Calculated properties

| crystal | symmetry | system | method | remark | quadrupole coupling eQVzz/h of ²⁷Al [MHz] | net spin on the atom (in its Voronoi cell) [electrons] |
|---|---|---|---|---|---|---|
| wurtzite AlN | P63mc | Ca on Al's site next to Hf on Al's site, charge -1, spin 1/2, about C1 symmetry, nucleus: Al with 4 N at 1.81 to 1.90 Å, 3.29 Å from the atom with the most spin | DD-PBE0 on HSE06 geometries | - | -4.08 | 0.008 |
| θ-Al₂O₃ | - | substitutional Hf on the Al site complexed with an Al-site vacancy, charge +1, spin 3/2, on the Al site with 4 O at a mean 1.77 Å and the Al site with 4 O at a mean 1.77 Å, about Cs symmetry, nucleus: Al with 4 O at 1.74 to 1.80 Å, 1.8 Å from the atom with the most spin, mean of 2 alike | r2SCAN on HSE06 geometries | the ground state is unsure | -6.56 | -0.004 |